## Pt4S10Sn in C2/m, neutral S vacancy (site 1 of 5), 30-atom cell
r2SCAN+D3(BJ) results
mean outward shift of the defect site's first shell of neighbours: 0.067 Å
largest shift of a host atom: 0.203 Å